Calculated properties

| compound | symmetry | functional | density [g/cm³] | energy above competing phases [meV/atom] | cohesive energy [eV/atom] |
|---|---|---|---|---|---|
| Ag3F8 | P-1 | r2SCAN meta-GGA | 5.08 | 11 | 2.63 |